Simulation summary

| Crystal | Space group | Theory | Result |
|---|---|---|---|
| Ca2Ni3CuSb4 | P-4m2 | r²SCAN | wavelength (dip in reflectance) 550 nm; reflectance (dip in reflectance) 29 % |
| Fr3KHg2F9 | P-3m1 | r²SCAN | nearest neighbours (Hg–F) 2.19 Å; nearest neighbours (K–F) 2.54 Å; nearest neighbours (Fr–F) 3.23 Å |